| Compound | Space group | Case | experiment | Functional | Result |
|---|---|---|---|---|---|
| ZnGe4Te5 | P3m1 | carriers: electrons | - | PBEsol, with the gap widened to HSE06's | electronic permittivity with the gap widened to HSE06's 22.5; static permittivity with the gap widened to HSE06's 62.7 |
| GaS | R-3m | - | GaS (P63/mmc): bulk modulus 37 GPa | r²SCAN | bulk modulus 25 GPa |